We ran MACE-MPA-0 (machine-learned potential) on LaRhSi$_{2}$ (Cmcm) and found that its bulk modulus B$_{0}$ is 99 GPa.